Calculated properties

PtCu3Au2 [Cmmm] by r2SCAN -> Pt 5d contribution to N(E_F) in states per eV per Pt atom 0.34, Cu 3d contribution to N(E_F) in states per eV per Cu atom 0.12, Au 5d contribution to N(E_F) in states per eV per Au atom 0.072